Calculated properties

Calculations on gaseous AgH⁺ (doublet, cation of: silver monohydride) with ωB97X-D3(BJ) yield a q_Hirshfeld(Ag) of 0.89 e, a q_Hirshfeld(H) of 0.11 e, a Hirshfeld spin density on Ag of 0.50 and a Hirshfeld spin density on H of 0.50.
With a mean-field microkinetic model on optB88-vdW//rev-vdW-DF2 (worse than guessing on published processes), we obtain for thermal ALD of RuAl on Al-terminated RuAl(100) from Ru(tmm)(CO)3, then Al(C2H5)3 (doses: 10 Pa for 2 s then 100 Pa for 10 s, with 5 s purges, tmm: trimethylenemethane) (remark: this model missed its lab check; growth from the precursor alone may be false; the model has no sink for the precursor's carbon, so any that stays limits growth; no growth of RuAl, with solid C favoured; that may be false, as this functional puts deposition too far uphill) a net Al atom uptake per ALD cycle at 100 °C of 0.00 atoms/nm² and a net Ru atom uptake per ALD cycle at 100 °C of 0.00 atoms/nm².
Calculations on the encounter complex of NiCl2 and SiH4 en route to the oxidative-addition product NiH(SiH3)Cl2 in the gas phase (triplet electronic state) with r2SCAN-D4//ωB97X-D3(BJ) (remark: not checked against measurements) yield a H_rel (298 K, separated reactants as zero) of -30.9 kJ mol⁻¹.
Calculations on the reaction [C2H5O]* + MoCl5 → Cl* + [C2H5O]MoCl4 at a full inhibitor layer of ethanol (bound by EtOH + OH* → C2H5O* + H2O; 4.1 per nm²), less one molecule per cell, on amorphous TiO2 with 4.1 OH per nm² (1.46 nm² cell, gas at 10 Pa) with transition-state theory on r2SCAN+rVV10 (remark: not checked against measurements; from a constrained structure, not a true saddle; one patch of a glass that a learned potential made; the adsorbed product is only the whole precursor, with a bridging ligand; the products lie above the transition state; with estimated vibrations) yield a log10 of the net rate per site in s⁻¹ at 250 °C, ignoring competing reactions of 4.1, a log10 of the net rate per site in s⁻¹ at 400 °C, ignoring competing reactions of 4.1 and a log10 of the net rate per site in s⁻¹ at 550 °C, ignoring competing reactions of 3.8.
With scalar-relativistic MP2, we obtain for an isolated system of one neutral hydrogen atom and one neutral xenon atom (state: lowest found, energy reference: free atoms) (remark: not checked against measurements) a pair interaction energy at an interatomic distance of 1.2 Å of 7.350 eV, a pair interaction energy at an interatomic distance of 1.3 Å of 5.249 eV, a pair interaction energy at an interatomic distance of 1.4 Å of 3.802 eV, a pair interaction energy at an interatomic distance of 1.5 Å of 2.800 eV, a pair interaction energy at an interatomic distance of 1.6 Å of 2.093 eV and a pair interaction energy at an interatomic distance of 1.8 Å of 1.206 eV.
Calculations on a Zn atom (bonded to 4 O; to 5 O without the defect; 2.17 Å from the defect) at an O vacancy (charge +2; the missing O was bonded to 2 Ga and 1 Zn; nearest metals Zn at 2.2 Å, Ga at 2.3 Å, Ga at 2.6 Å, Zn at 3.3 Å and Zn at 3.5 Å) in amorphous In-Ga-Zn-O (In:Ga:Zn = 1:2:1) with DFT-r2SCAN (remark: such values missed their lab check; a learned potential made the glass) yield a ⁶⁷Zn quadrupole coupling constant (C_Q) of -25.8 MHz and a quadrupolar asymmetry of 0.57.
Calculations on a single layer of SnS-type GeSe (-2% zigzag strain, transverse lattice parameter fixed, optimized from a polar starting geometry) with DFT (LDA) (remark: not checked against measurements) yield a lattice constant along the armchair (AC) axis of 4.026 Å, a lattice period along the zigzag axis of 3.834 Å, a thickness from atomic positions (z_max − z_min) of 2.64 Å, an armchair-axis polar displacement δ of the metal atoms of 0.221 Å, an in-plane 2D polarization of 294 pC/m and a mean effective charge of a metal cation over its polar off-centre shift of 6.4 e.
Calculations on vanadium (V, which isn't a vacancy) on Hf's site in monoclinic HfO2 in P21/c (charge +1) with DFT-r2SCAN (remark: such values missed their lab check) yield an initial-state ΔEB(O 1s), defective minus perfect crystal, for a single atom 1.8 Å from the defect centre (lower signed value of 2 site types there) of 1.24 eV, an initial-state ΔEB(O 1s) w.r.t. perfect crystal (one atom at r = 1.8 Å from defect center, higher-valued of 2 site types at this r) of 1.63 eV, an initial-state ΔBE(O 1s) w.r.t. perfect crystal (one atom at r = 2.0 Å from defect center, 3rd highest value of 3 site types at this r) of 0.46 eV, an O 1s BE(defective) − BE(pristine), initial state only, single atom, 2nd highest value of 3 kinds of site at 2.0 Å from the defect centre of 0.57 eV, an oxygen 1s initial-state core-level shift (CLS) in binding energy with respect to the pristine crystal, for the one atom with the highest value among 3 inequivalent types 2.0 Å from the center of the defect of 0.73 eV and an initial-state ΔEB(O 1s), defective minus perfect crystal, for a single atom 2.4 Å from the defect centre (lower signed value of 2 site types there) of -0.05 eV.